Computed values

Compound	Symmetry	Case	Theory	Surface energy [J/m2]
(100) tetragonal Al2LaNiRh surface	P4/nmm, No. 129	thickness t = 4.3 Å	r2SCAN+rVV10	1.41